Computed values

- ordered In0.75Al0.25As in P-4m2: WC (remark: doubtful: it includes the strain energy of another functional's geometry) E_form -0.25 eV atom⁻¹
- BaSrAg2Te2F2 in P4mm: r²SCANh calculated VBM–CBM gap 2.46 eV